DFT results

Task: estimate the LAK on r2SCAN geometries result for an O atom (neighbours In at 2.05 Å (which has 3 O), In at 2.05 Å (5 O), In at 2.08 Å (4 O); 4.12 Å from the defect) at an O vacancy holding one H (charge 0; as H on metal; the missing O was bonded to 2 In and 1 Zn; nearest metals In at 2.1 Å, Zn at 2.5 Å, In at 2.5 Å, Zn at 2.6 Å and Zn at 3.7 Å) in underdense amorphous InGaZnO4 of density 4.75 g/cm³ (remark: not checked against measurements; a learned potential made the glass; this form is never the stable one in HSE06).
Answer: ¹⁷O Fermi contact term -58.5 MHz, ¹⁷O hyperfine coupling Axx (smallest-magnitude principal value) -46.4 MHz, oxygen-17 principal hyperfine parameter A of intermediate magnitude -46.6 MHz and largest-magnitude principal value of the ¹⁷O hyperfine tensor -82.6 MHz